Formula & Symmetry & System & Method & Remark & Change in rigid work of separation per He atom relative to the pure crystal [eV] & σ$_{max}$ of the rigid traction–separation curve (estimated at the r²SCAN peak position) [GPa] & Relative change in cohesive strength vs. the pure crystal (estimated at the r2SCAN peak-stress separation) [%] \\
\hline
copper & Fm$\bar{3}$m & decohesion at a (100) layer of interstitial helium atoms, 3.92 He per nm² or 1 per 4 primitive cells of the plane, neutral cell, cut between atomic planes 1.79 Å apart & r2SCAN+rVV10 on r2SCAN geometries & not checked against measurements & -2.43 & 14.4 & -42.9 \\